HSE06 on r2SCAN geometries predicts that an In atom (neighbours O at 2.07, 2.07, 2.12, 2.20 and 2.26 Å; nearest metal Zn at 2.78 Å; 2.59 Å from the defect) at an O vacancy (charge +1; the missing O was bonded to 2 In, 1 Ga and 1 Zn; nearest metals Ga at 2.1 Å, In at 2.1 Å, Zn at 2.6 Å, In at 2.6 Å and Zn at 3.5 Å) in amorphous InGaZnO4 of low density (4.75 g/cm³) (remark: not checked against measurements; a learned potential made the glass; this method's Ga and In couplings were 30 to 70% too small in two measured radicals; the isotropic part lacks core polarization; this form is never the stable one in HSE06) has an isotropic hyperfine interaction with the indium-115 nucleus of 95.0 MHz, a ¹¹⁵In HFCC (smallest-magnitude principal component) of 93.0 MHz, a ¹¹⁵In HFCC (intermediate-magnitude principal component) of 93.0 MHz and a strongest principal hyperfine coupling to the indium-115 nucleus of 98.0 MHz.